First-principles data

We ran r2SCAN+rVV10 on benzaldehyde adsorbed on α-cristobalite SiO2(101) with 2.4 OSiMe3 and 2.4 OH per nm² (adsorbed without dissociation, 0.61/nm²) (remark: distant slab atoms move, so it may depend on the cell's size; one of several forms of this termination; at best metastable, as a reacted form is lower in r2SCAN+rVV10) and found that its smallest H-acceptor separation among surface-donated O-H···O hydrogen bonds is 1.67 Å, its largest change in C–O bond distance upon adsorption is 0.016 Å and its largest C-C bond length change upon adsorption is -0.013 Å.